Calculated properties

amorphous Al2O3 with 7.2 OH per nm², reaction C6H15OSi* + H* → C6H16OSi at a full inhibitor layer of butyl(dimethylamino)dimethylsilane (bound by SiMe2(nBu)(NMe2) + H* → SiC6H15* + C2H7N; 2.7 per nm²), 1.11 nm² cell | r²SCAN+rVV10 (remark: one patch of a glass that a learned potential made; the slab has a lower form) | Bader charge of the reacting Al atom at the transition state: 2.60 e | Bader charge of the reacting H atom at the transition state: 0.63 e